We ran r2SCAN meta-GGA on tetragonal BaMn₂P₂(101) [I4/mmm, #139] (7.2 Å thick film) and found that its near-Fermi-level density of states (DOS, window half-width ≈ 0.2 eV) is 0.528 states/eV per atom, its spin polarization near the Fermi level is 8.83 % and its largest atomic spin magnetic moment is 2.994 μ_B.